First-principles data

dissociation of adsorbed SiFI3 into SiFI2* and I* on Si-terminated t-MoSi2(112) (tetragonal)
functional: r2SCAN+rVV10//rev-vdW-DF2
remark: not checked against measurements; an adsorbate has partly split
reaction energy with each species adsorbed separately: -0.73 eV

NiSi in Pnma, free-standing 1.67 nm thick (001) film, 24 atomic layers, both faces Si-terminated and cut 0.59 Å above the next Ni layer, 300 K, current along [100]
functional: PBEsol on rescaled r2SCAN geometries
remark: not checked against measurements; a slightly lower magnetic state may exist
width-normalized ballistic conductance: 10.9 G₀/nm
ballistic conductance per unit cross-sectional area: 0.505 ×10¹⁵ S/m²
ballistic conductance per unit area normalised by its bulk value: 0.772
σ/σ_bulk in the constant relaxation time approximation with τ = τ_bulk: 0.584

gas-phase dissociative electron attachment e⁻ + HfCp2(OH)2 → HfCp(OH)2⁻ + Cp
functional: r2SCAN-D4//ωB97X-D3(BJ)
remark: not checked against measurements
thermochemical threshold at 0 K: 3.45 eV

Cl on O's site in amorphous InGaZnO4, at an O site originally bonded to Zn at 1.96 Å, In at 2.03 Å, In at 2.08 Å, Fermi level at the conduction band minimum, against ½Cl2 and ½O2
functional: HSE
remark: a learned potential made the glass; not checked against measurements; one site in one model; the ion has left its site, so it's more like an interstitial near a neutral vacancy
formation energy in charge state -1: 1.50 eV

β-Si3N4(0001) (6.0 NH2/nm², 6.0 NH/nm²), In atom (in C2H6In; bonded to 2 C, and to 2 N of the surface) of the adsorbed product of the step N-H* + InMe3 → N-InMe2* + CH4, surface concentration Γ = 0.67 nm⁻²
functional: r2SCAN on r2SCAN+rVV10 geometries
remark: the product may have lower forms
Bader atomic charge q(In) in the electronic ground state: 1.44 e
Bader charge on In in the core-hole state, including the charge of the hole: 1.80 e
gain in QTAIM electron population of the adsorbate due to the core hole (exaggerates the charge transfer): 0.32

SiO2 on Si(001) (model 2), Si atom (bonded to 1 F at 1.60 Å, 1 O at 1.64 Å and 2 Si at 2.35 to 2.37 Å; bonded to the added F; 2.7 Å into the Si from the interface) at a regular Si-Si bond with added 2 F (charge 0; 1.1 Å into the Si from the interface) in a stack
functional: PBEsol ΔSCF on HSE06 geometries
remark: atoms' shifts narrowly missed their lab check; one small model of the interface; the frozen core made Si's shifts 12% too large in test molecules
BE(Si 2p) − mean BE(Si 2p inside defect-free Si): 1.79 eV
initial-state Si 2p CLS vs. the mean line of the defect-free Si interior: 1.12 eV
ΔBE(Si 2p), final-state term, w.r.t. mean line inside defect-free Si: 0.67 eV

pristine p(2×2)-reconstructed Si(100) with buckled dimers, O atom (in CHO2; bonded to C) of reacted HCOOH (split into CHO2 (on Si) and H (on Si)), surface concentration Γ = 0.85 nm⁻²
functional: r2SCAN ΔSCF on r2SCAN+rVV10 geometries
remark: not checked against measurements; other products may be lower
initial-state O 1s chemical shift referenced to C-bonded O in the free HCOOH molecule: 0.42 eV

4H-silicon carbide, defect pair of a F substitutional on C and a P substitutional on Si, 4H polytype, charge 0, on the Si site with 4 C at 1.89 to 1.90 Å and the C site with 4 Si at 1.89 Å, atom: C with 1 P at 1.88 Å and 3 Si at 1.88 to 1.92 Å, 1.9 Å from the defect
functional: r2SCAN ΔSCF
remark: such values missed their lab check
C 1s core-level shift relative to the same site in the perfect crystal: 0.47 eV
C 1s XPS chemical shift vs. the mean of all carbon sites in the defect-free crystal: 0.50 eV
C 1s initial-state CLS vs. the equivalent site in defect-free bulk: 0.63 eV
core-hole screening component of the carbon 1s XPS chemical shift vs. the same crystallographic site in the defect-free crystal: -0.16 eV

amorphous Ga-Zn-O with Ga:Zn = 1:2, O atom (neighbours Zn at 1.93 Å (which has 4 O), Zn at 1.95 Å (4 O), Zn at 2.00 Å (4 O), Zn at 2.13 Å (4 O)), defect-free quenched configuration #1
functional: LAK ΔSCF on r2SCAN geometries
remark: not checked against measurements; a learned potential made the glass
XPS chemical shift ΔE_b of the O 1s level relative to its mean in the defect-free film: -0.10 eV

[Fe(C2O4)(OH)(H2O)3]⁰(aq), octahedral, sextet, ligand bound by 2 carboxyl O; ligand, in any protonation state: oxalate
functional: B3LYP-D4/C-PCM with 12 explicit outer waters
mean length of the Fe–O bonds to the ligand's carboxyl donors: 2.038 Å
mean bond length ⟨Fe–OH⟩: 1.908 Å
average iron–water bond length: 2.096 Å
number of H-bonds donated by the solute to the outer waters: 7
number of hydrogen bonds accepted from outer-sphere water molecules: 5

PF3 adsorbed on CoAl(110) exposing both Al and Co atoms
functional: r2SCAN+rVV10//rev-vdW-DF2
remark: the same calculation in rev-vdW-DF2 missed its lab check on binding energies; the slab's lower magnetic state isn't used
ΔG of adsorption at 200 °C and a pressure of 10 Pa, harmonic adsorbate model: -1.09 eV
ΔG of adsorption at 300 °C and a pressure of 10 Pa, harmonic adsorbate model: -0.84 eV
ΔG of adsorption at 400 °C and a pressure of 10 Pa, harmonic adsorbate model: -0.59 eV

CuAu-type InGaAs2, In monovacancy, μ_tot(q = 0) = 1 μB, μ_tot(q = -1) = 2 μB
functional: DD-r2SCAN
remark: such values missed their lab check
vertical transition energy for radiative electron capture, initial charge state 0: 0.27 eV
E_opt (vertical), hole photoionization to the valence band from charge 0: 0.38 eV

amorphous SiO2 surface at a coverage of 4.1 OH per nm², In atom (bonded to 3 Cl, and to O of the surface) of intact adsorbed InCl3, surface concentration Γ = 0.69 nm⁻²
functional: HSE06 ΔSCF on r2SCAN+rVV10 geometries
remark: not checked against measurements; one small patch, and a learned potential made the glass; the surface is metastable, as it has a lower form
XPS chemical shift of In 3d5/2 vs. In bonded to 3 Cl in InCl3(g): -1.55 eV

In-Ga-Zn oxide (amorphous, 2:2:1 metal atomic ratio), Zn atom (bonded to 4 O at 1.94 to 2.09 Å), defect-free quenched configuration #4
functional: LAK on r2SCAN geometries
remark: such values missed their lab check; a learned potential made the glass
⁶⁷Zn quadrupole coupling constant (C_Q): -22.0 MHz

YAu2Si2 in No. 139, r2SCAN-relaxed structure
functional: r2SCAN+SOC + Boltzmann transport with a constant mean free path
remark: the same calculation in r2SCAN missed its lab check
weak-field ordinary Hall coefficient at 295 K with the magnetic field along the a axis: 4.29 ×10⁻¹⁰ m³/C
low-field ordinary Hall coefficient R_H at 295 K for B ∥ c: 2.67 ×10⁻¹⁰ m³/C
orientationally averaged weak-field ordinary Hall coefficient at 295 K: 3.75 ×10⁻¹⁰ m³/C

gas-phase dissociative ionization e⁻ + SiH3(dmp) → SiH2(dmp)⁺ + H + 2 e⁻, dmp: 3-dimethylaminopropyl
functional: PBE0-D3(BJ)//ωB97X-D3(BJ)
remark: not checked against measurements
thermochemical threshold at 0 K: 7.89 eV